First-principles data

Compound, Space group, Case, Functional, Result
2H ε-GaSe, -, "Na replacing Ga (NaGa) (site 1 of 2), sublattice concentration 1/16", r²SCAN+D3(BJ), substitution energy 0.8 eV
(110) intermetallic LaPd2Sn2 surface, "C2/m, no. 12", film 13.0 angstroms in thickness, vdW-DF-C09, surface energy per unit area 1.3 J/m2